Simulation summary

the CdCl$_{2}$(0001)/NaInS$_{2}$(10$\bar{1}$1) heterointerface was studied in r2SCAN+rVV10 with HSE06 band edges, where its valence band offset of CdCl$_{2}$ with respect to NaInS$_{2}$ equals -3.07 eV and its conduction band offset of CdCl$_{2}$ with respect to NaInS$_{2}$ equals -1.01 eV.
Within r2SCAN+rVV10 with HSE06 band edges, a WTeS/WSe$_{2}$ heterobilayer (remark: this method failed a lab check: barrier for holes) is found to have a valence band offset of WSe$_{2}$ with respect to WTeS of 0.768 eV.
the LiF(100)/BiOBr(001) heterointerface was studied in r2SCAN+rVV10 with HSE06 band edges, where its valence band offset of LiF with respect to BiOBr equals -1.83 eV and its conduction band offset of LiF with respect to BiOBr equals 7.23 eV.
Within r2SCAN+rVV10 with HSE06 band edges, Fm-3m Rb2PtCl6(110) on F-43m SiGe(110) is found to have a valence band offset of Rb$_{2}$PtCl$_{6}$ with respect to SiGe of -1.85 eV and a conduction band offset of Rb$_{2}$PtCl$_{6}$ with respect to SiGe of 0.154 eV.
Rh$_{2}$ZnGa [Fm$\bar{3}$m] was studied in DFT (r2SCAN), where its modulus of rigidity equals 96 GPa and its modulus of elasticity equals 250 GPa.
Within r2SCAN+rVV10 with HSE06 band edges, the BaO(100)/LaScO$_{3}$(001) heterointerface is found to have a valence band offset of BaO with respect to LaScO$_{3}$ of 0.891 eV and a conduction band offset of BaO with respect to LaScO$_{3}$ of -1.72 eV.
Within r2SCAN+rVV10, Pm-3m PrCd(110) on Fm-3m CaS(100) (remark: this method failed a lab check: work of separation) is found to have an ideal work of separation of 0.732 J/m^2.
CaSi on BeTe(110) was studied in r2SCAN with HSE06 band edges (remark: this method failed a lab check: a barrier's change between two contacts on one III–V crystal; this method failed a lab check: a barrier's change between two nitrides or other such compounds on Si or Ge), where its n-SBH equals 1.79 eV and its p-SBH equals 0.620 eV.
the NaCl(100)/MgAl$_{2}$Se$_{4}$(0001) heterointerface was studied in r2SCAN+rVV10 with HSE06 band edges, where its valence band offset of NaCl with respect to MgAl$_{2}$Se$_{4}$ equals -2.23 eV and its conduction band offset of NaCl with respect to MgAl$_{2}$Se$_{4}$ equals 2.50 eV.
Within r2SCAN+rVV10 with HSE06 band edges, P4/nmm BiOI(001) on P-4m2 AlInAs2(100) [zincblende (110)] is found to have a valence band offset of BiOI with respect to AlInAs$_{2}$ of -1.92 eV and a conduction band offset of BiOI with respect to AlInAs$_{2}$ of -1.30 eV.
Fm-3m Pd(100) on Cmc21 MoP2(010), fit 2 was studied in r2SCAN+rVV10, where its ideal work of separation equals 3.44 J/m^2, its closest atomic contact across the interface equals 2.23 angstrom and its Φ(Pd) − Φ(MoP$_{2}$) equals 0.312 eV.
the NiGa/InGaAs$_{2}$(110) metal-semiconductor junction was studied in r2SCAN with HSE06 band edges (remark: this method failed a lab check: a barrier's change between two contacts on one III–V crystal; this method failed a lab check: a barrier's change between two nitrides or other such compounds on Si or Ge), where its n-SBH equals -0.108 eV and its p-SBH equals 0.627 eV.
Fm-3m MgO(100) on Pnma CuSbS2(001) was studied in r2SCAN+rVV10, where its ideal work of separation equals 0.456 J/m^2, its closest atomic contact across the interface equals 2.93 angstrom and its interface dipole Δ equals -0.357 eV.
Within DFT (r2SCAN), Ta$_{5}$N$_{8}$F(001) surface [C2/m] is found to have an E$_{surf}$ of 0.4 J/m^2.
NiZnAs [F$\bar{4}$3m] was studied in DFT (PBEsol), where its bulk modulus B equals 128 GPa.
Within r2SCAN+rVV10 with HSE06 band edges, the La$_{2}$Zr$_{2}$O$_{7}$(110)/c-BN(110) heterointerface is found to have a valence band offset of La$_{2}$Zr$_{2}$O$_{7}$ with respect to BN of -0.906 eV and a conduction band offset of La$_{2}$Zr$_{2}$O$_{7}$ with respect to BN of -1.15 eV.
Ta$_{7}$C$_{3}$ [P$\bar{3}$] was studied in DFT (r2SCAN), where its enthalpy of formation equals -0.6 eV per atom.
a-Zr$_{0.6}$Ca$_{0.4}$O$_{1.6}$ on top of 4H-SiC was studied in dielectric-dependent PBE0 (remark: a learned potential made the glass), where its calculated band gap of the dielectric equals 5.79 eV.
Hf$_{6}$BTe$_{2}$ [P$\bar{6}$2m] was studied in DFT (r2SCAN), where its calculated band gap equals 0.0 eV.
Within r2SCAN+rVV10, NaCl(110) grown on Cu$_{3}$VSe$_{4}$(110), coincidence cell 2 is found to have an ideal work of separation of 0.622 J/m^2, a closest atomic contact across the interface of 2.21 angstrom and an interface dipole Δ of -0.394 eV.
Within r2SCAN+rVV10 with HSE06 band edges, a film of Pt(110) on NdGaO$_{3}$(001) (remark: this method failed a lab check: a barrier's change between two metals on one substrate; 4f levels left out) is found to have an n-SBH of 3.35 eV and a p-SBH of 2.33 eV.
SnSe$_{2}$(0001) grown on MgSe$_{2}$(100) was studied in r2SCAN+rVV10, where its ideal work of separation equals 0.245 J/m^2, its closest atomic contact across the interface equals 3.24 angstrom and its interface dipole Δ equals 0.0837 eV.
Ca$_{4}$Ag$_{4}$Au$_{2}$O$_{9}$ [P$\bar{3}$] (no spin) was studied in DFT (r2SCAN), where its atomic volume equals 15 Å^3/atom.
Within r2SCAN+rVV10 with HSE06 band edges, F-43m InSb(100) on I41/amd Mg2NF(001) is found to have a valence band offset of InSb with respect to Mg$_{2}$NF of 1.87 eV and a conduction band offset of InSb with respect to Mg$_{2}$NF of -1.71 eV.